Compound & Symmetry & Case & Theory & Calculated VBM–CBM gap [eV] \\
\hline
Mn2NiAl3 & P4/mmm & - & PBEsol+SOC & 0.00 \\
Cr$_4$Mo & R$\bar{3}$m & in the unit cell of V$_4$Mo & HSE06 hybrid DFT & 0.00 \\